Calculated properties

Compound & Space group & System & Theory & Remark & Result \\
\hline
SnPd5Te2 & - & neutral antisite Pd on the Sn sublattice (PdSn) in a sheet, supercell size: 32 atoms, reference: pure elements & DFT-PBEsol & doubtful & formation energy 2.27 eV \\
1T-zirconium ditelluride & - & - & rev-vdW-DF2 & - & electronic density of states near the Fermi level (within about 0.4 eV) 0.347 states/eV per atom \\
Au2InAl3 & P-4m2 & neutral Au interstitial, 24-atom cell, from the pure elements & rev-vdW-DF2 & doubtful: it includes the strain energy of another functional's geometry & formation energy 0.92 eV \\
Na3Sr2CaSb2Bi(010) surface & Amm2 & thickness t = 13.9 Å & DFT (r2SCAN) & - & VBM depth below vacuum 2.73 eV \\
AlIn2P3(110) surface & Cmc21 & thickness t = 4.0 Å & DFT (r2SCAN) & - & VBM depth below vacuum 5.87 eV \\
AlIn4P2Sb3(010) surface & Imm2 & thickness t = 6.6 Å & hybrid DFT (HSE06) & - & electron affinity (EA) 4.45 eV \\
Zn2Pt2Ba & I4/mmm & neutral H at an interstitial site (H_i), 25-atom supercell & DFT (r2SCAN) & - & electronic density of states near the Fermi level (within about 0.4 eV) 0.338 states/eV per atom \\
Zn4CdS4Se & I-4m2 & - & Stillinger-Weber (force field) & - & bulk modulus K 78 GPa \\
Zn2Hg2CdSe5 & Imm2 & - & Stillinger-Weber (force field) & - & bulk modulus K 57 GPa \\
TaBa2As3 & Cmcm & - & r²SCAN+SOC & - & electronic density of states near the Fermi level (within about 0.4 eV) 0.245 states/eV per atom \\
SnRuVTi(110) surface & F-43m & thickness t = 8.9 Å & r²SCAN+D3(BJ) & - & WF 4.34 eV \\
MoCu & P4/mmm & (110) surface, 9.1 Å film & r²SCAN+rVV10 & - & electronic density of states near the Fermi level (within about 0.2 eV) 1.148 states/eV per atom \\